AlNb4C2P [P-6m2, no. 187] by DFT (r2SCAN) → E_f -0.8 eV/atom
TaNb3S8 [R3m] by r²SCAN+D3(BJ) → E_f -1.3 eV/atom
SnPd8Sb2 [C2/m, no. 12] by hybrid DFT (HSE06) (remark: doubtful: it includes the strain energy of another functional's geometry) → E_f -0.6 eV/atom
Ti4C3Ge [P6_3/mmc, no. 194] by DFT (r2SCAN) → E_f -1.0 eV/atom
BaSrCa2Cu2N2 [Amm2] by DFT (PBEsol) → E_f -0.4 eV/atom
Al4GaIr [I4_1/amd, no. 141] by PET-OMAD-S (machine-learned potential) → E_f -0.4 eV/atom
PtZr2Si2Ge [Pmn2_1, no. 31] by DFT (r2SCAN) → E_f -0.8 eV/atom
VZr3Te8 [R-3m, no. 166], 2D sheet, 1L by HSE06+D3(BJ) (remark: doubtful: it includes the strain energy of another functional's geometry) → E_f -0.7 eV/atom
Zr3Ni4Si4 [Immm] by MACE-MPA-0 (machine-learned potential) → E_f -0.9 eV/atom
Bi2Pd2TeSe [P2_1, no. 4] by DFT-LDA (remark: doubtful: it includes the strain energy of another functional's geometry) → E_f -0.4 eV/atom
Ga2HgZn3V2 [Fmmm, no. 69] by DFT-LDA → E_f -0.1 eV/atom
GaIn2AlRb4As4O2 [P1, no. 1] by DFT (r2SCAN) → E_f -1.0 eV/atom
RbAuS2 [P4/mbm] by rev-vdW-DF2 (remark: doubtful: it includes the strain energy of another functional's geometry) → E_f -0.7 eV/atom
Sn2Ge3Te5 [R3m, no. 160] by r²SCAN+rVV10 → E_f -0.1 eV/atom
Al8Pt3CuTi4 [I4/mmm, no. 139] by DFT (r2SCAN) → E_f -0.7 eV/atom
HgCaBr2 [R-3m, no. 166] by DFT (PBEsol) → E_f -1.5 eV/atom
Nb3Si5C8 [P3m1, no. 156] by hybrid DFT (HSE06) (remark: doubtful: it includes the strain energy of another functional's geometry) → E_f 0.0 eV/atom
RuB [P-6m2, no. 187] by DFT (PBEsol) → E_f -0.4 eV/atom
SnAuLa [P6_3mc, no. 186] by hybrid DFT (HSE06) (remark: doubtful: it includes the strain energy of another functional's geometry) → E_f -1.0 eV/atom
VSe2H [R3m, no. 160], 2D sheet, 1L by DFT-LDA (remark: doubtful: it includes the strain energy of another functional's geometry) → E_f -0.6 eV/atom
Bi3Ba [C2/m, no. 12] by DFT (r2SCAN) → E_f -0.6 eV/atom
In7Au2Ba3 [R-3m, no. 166] by MS-B86bl (remark: doubtful: it includes the strain energy of another functional's geometry) → E_f -0.5 eV/atom
Bi4Ca4RbKCs2 [I4mm, no. 107] by DFT (r2SCAN) → E_f -0.9 eV/atom
Pt2Au2Mg3Ag [R-3m] by BEEF-vdW (remark: doubtful: it includes the strain energy of another functional's geometry) → E_f -0.4 eV/atom
NbHfS2Te2 [P2/m, no. 10], 2D sheet, 1L by rVV10 → E_f -0.9 eV/atom
Pt3Ir3Mo2 [Pm, no. 6] by revTPSS (remark: doubtful: it includes the strain energy of another functional's geometry) → E_f -0.2 eV/atom
AlCuCr [P4/nmm, no. 129] by r²SCAN+rVV10 → E_f -0.1 eV/atom
Al8C2S5O3 [P1, no. 1] by MACE-MPA-0 (machine-learned potential) → E_f -1.3 eV/atom
Ni4Pt4Co [I4/mmm, no. 139] by DFT (r2SCAN) → E_f -0.1 eV/atom
SnSrS2F [P4/nmm, no. 129] by DFT (PBEsol) → E_f -1.8 eV/atom
NbNO [C2/m] by DFT (r2SCAN) → E_f -2.0 eV/atom
Rb2ZrCl6 [I4/m] by DFT (r2SCAN) → E_f -2.3 eV/atom